{"compound": "a-Hf0.7Ca0.3O1.7 in contact with 4H-SiC", "method": "r²SCAN", "remark": "a learned potential made the glass", "insulator density [g/cm³]": 7.23, "insulator's optical permittivity": 3.72}
{"compound": "Pm-3m RuAl(110) on Pm-3n Mo3Ga(110)", "method": "r2SCAN+rVV10", "work of separation [J/m²]": 5.05, "shortest distance across [Å]": 2.49, "contact potential [eV]": 0.876}
{"compound": "Pm-3m NiAl(110) on F-43m GaSb(110)", "method": "r2SCAN+rVV10 with HSE06 band edges", "remark": "this method failed a lab check: a barrier's change between two metals on one substrate", "electron barrier [eV]": 0.356, "hole barrier [eV]": 0.258}
{"compound": "Na2S(110)/Si(110) stack, fit 3", "method": "r2SCAN+rVV10 with HSE06 band edges", "valence offset (film less substrate) [eV]": -2.06, "conduction offset (film less substrate) [eV]": 0.414}
{"compound": "CaF2(111) on top of YF3(101)", "method": "r2SCAN+rVV10", "work of separation [J/m²]": 0.874, "shortest distance across [Å]": 2.21, "interface dipole [eV]": -0.595}
{"compound": "VRh3(111) on top of Rh(111)", "method": "r2SCAN+rVV10", "work of separation [J/m²]": 5.42, "shortest distance across [Å]": 2.60, "contact potential [eV]": -0.103}
{"compound": "GeSb2Te4(0001) on top of Cu2CdSiS4(010)", "method": "r2SCAN+rVV10", "work of separation [J/m²]": 0.277, "shortest distance across [Å]": 3.50, "interface dipole [eV]": -0.0163}
{"compound": "Na2S(111) on top of SrSi6N8(010)", "method": "r2SCAN+rVV10", "work of separation [J/m²]": 0.816, "shortest distance across [Å]": 2.24, "interface dipole [eV]": -2.82}
{"compound": "SrAg5(10-10) on top of MnIr(101)", "method": "r2SCAN+rVV10", "work of separation [J/m²]": 2.47, "shortest distance across [Å]": 2.68, "contact potential [eV]": -0.875}
{"compound": "CaBr2(010)/FeSi(100) stack", "method": "r2SCAN+rVV10 with HSE06 band edges", "valence offset (film less substrate) [eV]": -2.80, "conduction offset (film less substrate) [eV]": 1.63}
{"compound": "Li(110) on top of La2BiO2(101)", "method": "r2SCAN+rVV10", "work of separation [J/m²]": 1.65, "shortest distance across [Å]": 1.84, "contact potential [eV]": 0.0561}
{"compound": "WB(001) on top of rhombohedral MoS2(0001)", "method": "r2SCAN+rVV10", "remark": "this method failed a lab check: work of separation", "work of separation [J/m²]": 0.810}
{"compound": "Cd in contact with AlAs(001)", "method": "r2SCAN with HSE06 band edges", "remark": "this method failed a lab check: a barrier's change between two contacts on one III–V crystal; this method failed a lab check: a barrier's change between two nitrides or other such compounds on Si or Ge", "electron barrier [eV]": 1.38, "hole barrier [eV]": 0.611}
{"compound": "I41/amd YSi2(101) on P-1 HfZrO4(110) [baddeleyite (110)]", "method": "r2SCAN+rVV10", "remark": "this method failed a lab check: work of separation", "work of separation [J/m²]": 1.51}
{"compound": "P41212 TeO2(101) on I41/amd ZrSiO4(110)", "method": "r2SCAN+rVV10 with HSE06 band edges", "valence offset (film less substrate) [eV]": 1.44, "conduction offset (film less substrate) [eV]": -0.923}
{"compound": "Ru(0001) on a CaMoO4(001) substrate", "method": "r2SCAN+rVV10", "spacing [Å]": 1.89}
{"compound": "tetragonal MoO2(100) on top of hexagonal CdSe(10-10)", "method": "r2SCAN+rVV10", "remark": "this method failed a lab check: work of separation", "work of separation [J/m²]": 0.516}
{"compound": "I4/mmm Ca4Sb2O(001) on Fm-3m PbS(100)", "method": "r2SCAN+rVV10", "work of separation [J/m²]": 0.619, "shortest distance across [Å]": 2.82, "interface dipole [eV]": -0.0257}
{"compound": "ScSi in contact with InAlP2(001)", "method": "r2SCAN with HSE06 band edges", "remark": "this method failed a lab check: a barrier's change between two contacts on one III–V crystal; this method failed a lab check: a barrier's change between two nitrides or other such compounds on Si or Ge", "electron barrier [eV]": 0.871, "hole barrier [eV]": 1.36}
{"compound": "ε-GaSe(0001)/BaMg2Bi2(0001) stack", "method": "r2SCAN+rVV10 with HSE06 band edges", "valence offset (film less substrate) [eV]": -1.96, "conduction offset (film less substrate) [eV]": -0.753}
{"compound": "BeO2H2(011) on top of PbSe(100)", "method": "r2SCAN+rVV10", "work of separation [J/m²]": 0.400, "shortest distance across [Å]": 2.34, "interface dipole [eV]": -1.12}
{"compound": "TiAl3(001) on top of CaTiO3(010)", "method": "r2SCAN+rVV10", "shortest distance across [Å]": 1.91, "interface dipole [eV]": 0.336}
{"compound": "Ag2F(10-10) on top of CaZrO3(010)", "method": "r2SCAN+rVV10", "shortest distance across [Å]": 2.17, "interface dipole [eV]": 0.0480}
{"compound": "Sc on AlP(110)", "method": "r2SCAN with HSE06 band edges", "remark": "this method failed a lab check: a barrier's change between two contacts on one III–V crystal; this method failed a lab check: a barrier's change between two nitrides or other such compounds on Si or Ge", "electron barrier [eV]": 0.279, "hole barrier [eV]": 1.98}